When a regular Si-Ge bond near the interface of SiO2 on Ge(001) (0.2 Å into the amorphous SiO2 from interface 2, total charge 0, reaction: Si-Ge + HF → Si-F + H-Ge) is calculated with r²SCAN+rVV10 (remark: one path at one site in one model; an end point may not be fully relaxed; not checked against measurements), the E<sub>TS</sub> − E<sub>FS</sub> is 1.76 eV.

We ran r²SCAN+rVV10 on AlN in the NaCl (B1) structure containing 4.17% boron and 4.17% gadolinium on the metal sites (stress-free, one quasi-random Al44B2Gd2N48 cell) and found that its N effective coordination number is 5.2 and its mean bond distance of N to its bonded neighbours is 1.972 Å.

When Ag replacing Si (AgSi) in α-quartz SiO<sub>2</sub> (net spin 1 μB at charge -2 and 0 μB at charge -3, in a metastable form at charge -2) is calculated with HSE (remark: an unsure charge correction; one vibration describes it poorly; such barriers missed their lab check, and real ones can be far lower), the E<sub>b</sub>,n (classical, CC diagram, q = -2 before capture) is 0.15 eV and the E<sub>b</sub> (Marcus), electron capture, q = -2 is 0.03 eV.

When the La-Si pair (LaZr–SiZr) in monoclinic ZrO<sub>2</sub> (charge -1, C1 symmetry, local vibrational mode: the 3rd highest of 3) is calculated with PBEsol at r²SCAN's lattice (remark: its lab check passed, but had no case like this; may lie within the host's longitudinal optical band), the ω<sub>harm</sub> is 800 cm⁻¹.

We ran r²SCAN on a Ga atom (bonded to 4 O; 3.58 Å from the defect) at interstitial H (charge -1; as a hydroxyl; nearest metals Ga at 2.3 Å, Ga at 2.5 Å, Ga at 2.6 Å, Zn at 2.7 Å and Ga at 2.9 Å) in amorphous GaZnO_x (Ga/Zn = 5/1) (remark: not checked against measurements; a learned potential made the glass; metals trap two of the electrons; without the cell's charged background, about 0.2 eV higher per unit of positive charge; with the core hole its sign may differ) and found that its initial-state chemical shift of the Ga 1s binding energy from its mean in the defect-free film is -0.01 eV and its initial-state ΔBE(Ga 1s) vs. the same atom without the defect is -0.02 eV.

We ran HISS on oxygen vacancy near the a-ZrO<sub>2</sub>/a-Al<sub>2</sub>O<sub>3</sub> interface (1.9 Å into the amorphous Al2O3 from interface 1) (remark: one site in one model; includes a wider rearrangement of the stack; a lower structure may be missing; the same calculation in HSE06 missed its lab check) and found that its (+2/0) charge transition level above the VBM of amorphous ZrO<sub>2</sub> is 5.25 eV.

When diffusion of the pair of substitutional Al and a vacancy on Si sites along the Σ5 (310)[001] symmetric tilt grain boundary in fluorite NiSi2 is calculated with RPBE (remark: not checked against measurements), the E<sub>seg</sub> relative to the same defect in bulk NiSi<sub>2</sub> (negative = bound) is 0.20 eV.

We ran BEEF-vdW on rescaled rev-vdW-DF2 geometries on Si/Ti-terminated TiSi(210) with one Ti atom 3.1 Å below the surface replaced by W (axes b < c < a) (remark: the same calculation in rev-vdW-DF2 missed its lab check on pure metals) and found that its substitution energy of W for Ti relative to bulk W and bulk Ti is 1.19 eV and its segregation energy ΔE<sub>seg</sub> referenced to a like site 5.1 Å beneath the surface (negative values favour this site) is -0.12 eV.